{"formula": "Ag2MgSiS4", "sg": "I-4", "case": "Dy on Ag's site, site 2c at 0 0.5 0.25", "xc": "r2SCAN with HSE06 band edges", "remark": "further charges may be stable", "unpaired electrons outside 4f shells (charge +2)": 0.00, "unpaired electrons outside 4f shells (charge +1)": 1, "unpaired electrons outside 4f shells (charge 0)": 0.00}
{"formula": "half-Heusler CoTiAs(111) surface", "case": "terminated by As over Co, from the bulk band edges", "xc": "HSE06", "ionization energy [eV]": 5.69}
{"formula": "ZrO2", "case": "Fe migration by the interstitial mechanism, monoclinic, charge 0, unpaired electrons: 2", "xc": "CCSD(T) embedded in RPA+", "remark": "The region's orbitals weren't clearly set apart from the rest in both structures, so the two regions may not be alike; The program warned of embedding_open_shell_cut; this method missed its lab check", "migration barrier (within the (1 0 0) plane) [eV]": 2.19}
{"formula": "NbLaCa2O6", "sg": "Pc", "case": "Vac_{La} defect, growth conditions most conducive to defect formation", "xc": "r2SCAN with HSE06 band edges", "formation energy with Fermi level in mid gap [eV]": 0.87}